1. Si2N2O (space group Cmc21), O on N's site next to a vacancy of Si, charge -3, atom: O with 2 Si at 1.60 Å, part of the defect: DFT-r2SCAN ground-state Bader charge of O -1.63 e, defect-induced change in the Bader charge on oxygen 0.01 e
2. m-HfO$_{2}$, magnesium-on-hafnium substitution, charge -2, atom: O with 2 Hf at 1.99 to 2.07 Å and 1 Mg at 2.07 Å, 2.1 Å from the defect: DFT-r2SCAN ground-state Bader charge of O -1.32 e, defect-induced change in the Bader charge on oxygen -0.03 e
3. (110) surface of molybdenum with a 2×1 superstructure of oxygen in threefold hollows at half-monolayer coverage, surface O atom (bonded to 3 Mo, and to Ru of the adsorbate; 0.1 Å above the adsorbate-free surface's top heavy atom; one of 2 alike) beside intact adsorbed (benzene)(1,3-cyclohexadiene)ruthenium, areal coverage of 0.89 per square nanometer: r2SCAN on r2SCAN+rVV10 geometries (remark: partly dissociated, with a bond stretched by over 18%; at best metastable, as a reacted form is lower) Bader charge on O in the ground state -1.11 e, Bader charge of O with the core hole (hole charge included) -0.77 e, highest minus lowest initial-state O 1s core-level shift (CLS) among like atoms 0.07 eV
4. clean a-InGaZnO$_{4}$ slab, surface O atom (bonded to H, Ga and In; 0.1 Å below the adsorbate-free surface's top heavy atom) beside reacted HF (split into F (on In and Zn) and H (on O)), areal coverage of 0.86 per square nanometer: r2SCAN on r2SCAN+rVV10 geometries (remark: one small patch, and a learned potential made the glass; other products may be lower) Bader charge on O in the ground state -1.27 e, Bader charge of O with the core hole (hole charge included) -0.78 e
5. (111)-oriented TiN with O on every N site of the next growth layer and H attached to one of every three such O atoms, surface O atom (bonded to 3 Ti; level with the adsorbate-free surface's top heavy atom) beside reacted N2O (split into N2 (with no bond to the surface) and O (on Ti)), areal coverage of 1.08 per square nanometer: r2SCAN on r2SCAN+rVV10 geometries (remark: an idealized termination; other products may be lower) Bader charge on O in the ground state -1.24 e, Bader charge of O with the core hole (hole charge included) -0.79 e
6. amorphous HfO$_{2}$ sandwiched between two Ru(0001) electrodes, O atom (bonded to 4 Hf at 2.05 to 2.69 Å; 2.1 Å from the defect's centre; 3.4 Å into the amorphous HfO2 from the electrode's outer plane) at an O vacancy (2.2 Å into the amorphous HfO2 from the electrode's outer plane) in a stack: DFT-r2SCAN (remark: one small model of the interface; the stack has a lower, rebuilt form; includes a wider rearrangement of the stack) Bader charge on O in the ground state -1.36 e, electron gain Δn at the core-hole site (bands within ~1 eV of E$_{F}$) 0.00
7. (101) face of alpha-cristobalite SiO$_{2}$ carrying 4.9 hydroxyls per square nanometre as single silanols, surface O atom (bonded to H and Si, and to Ru of the adsorbate; 0.1 Å above the adsorbate-free surface's top heavy atom) beside the adsorbed product of the step O-Ru(C5H5)* + N2H4 → O-Ru(NHNH2)* + CpH (earlier: RuCp2 binds at O-H and loses Cp as CpH), areal coverage of 0.61 per square nanometer: r2SCAN on r2SCAN+rVV10 geometries (remark: the product may have lower forms) Bader charge on O in the ground state -1.43 e, Bader charge of O with the core hole (hole charge included) -0.86 e
8. B1 MgO, hydrogen–nitrogen complex ($\mathrm{H_{i}}$–$\mathrm{N_{O}}$), charge 0, atom: O with 6 Mg at 2.02 to 2.12 Å, 3.7 Å from the defect: DFT-r2SCAN ground-state Bader charge of O -1.67 e, defect-induced change in the Bader charge on oxygen 0.00 e
9. alpha-Al$_{2}$O$_{3}$ (space group No. 167), oxygen–oxygen complex ($\mathrm{O_{i}}$–$\mathrm{O_{i}}$), charge 0, atom: O with 4 Al at 1.80 to 2.12 Å and 1 O at 2.19 Å, 2.5 Å from the defect: DFT-r2SCAN ground-state Bader charge of O -1.64 e, defect-induced change in the Bader charge on oxygen 0.03 e
10. Si(100)-(2×1):F with F–Si–Si–F dimers, O atom (in C2H4O2; bonded to C, and to Si of the surface) of reacted acetic acid (inserted into a surface Si-Si bond), areal coverage of 0.85 per square nanometer: r2SCAN on r2SCAN+rVV10 geometries (remark: other products may be lower) Bader charge on O in the ground state -1.40 e, Bader charge of O with the core hole (hole charge included) -0.82 e, adsorbate Bader electron gain in the core-hole state (overstates charge transfer) 0.30
11. wurtzite ZnO, phosphorus-on-zinc substitution, in the q = +3 charge state: DFT-r2SCAN mean Bader charge on 4 O atoms at 1.6 Å from the defect centre -1.49 e, Bader effective charge of an individual O atom at a distance of 3.3 Å from the defect center -1.26 e, mean Bader charge on 10 Zn atoms at 3.3 Å from the defect centre 1.28 e
12. monoclinic ZrO$_{2}$ (space group No. 14), magnesium-on-zirconium substitution, charge 0, atom: O with 1 O at 1.49 Å, 1 Mg at 2.06 Å and 1 Zr at 2.22 Å, 2.1 Å from the defect: DFT-r2SCAN ground-state Bader charge of O -0.75 e, defect-induced change in the Bader charge on oxygen 0.55 e
13. TiSi (space group Pnma), O migration by the interstitial mechanism, at the highest saddle for diffusion in three dimensions, O next to 1 Si and 2 Ti: DFT-r2SCAN O Bader charge -1.58 e, O Bader volume 10.4 Å3
14. β-Ga2O3 (space group C2/m), S on O's site next to interstitial H, charge +1, on the O site with 3 Ga at 1.84 to 1.94 Å: DFT-r2SCAN Bader effective charge of an individual O atom at a distance of 3.8 Å from the defect center -1.30 e
15. Al2 Cu1 (space group No. 140), complex formed by two interstitial oxygen atoms, θ structure, 96-site supercell, solute spacing 4.42 Å, coordination shells sharing no host atom, 4 Al around each O: DFT-r2SCAN (remark: leaves out electrons at density maxima between the atoms) O Bader charge -1.83 e
16. (100)-oriented Si$_{0.5}$Ge$_{0.5}$ in the 2×1 dimer reconstruction with one chemisorbed H at every dimer atom, O atom (in C2H2F3O2; bonded to H and C) of reacted CF3COOH (turned into C2H2F3O2 (with H from the slab, on Si)), areal coverage of 0.82 per square nanometer: r2SCAN on r2SCAN+rVV10 geometries (remark: one random arrangement of the alloy; other products may be lower) Bader charge on O in the ground state -1.19 e, Bader charge of O with the core hole (hole charge included) -0.85 e, adsorbate Bader electron gain in the core-hole state (overstates charge transfer) 0.14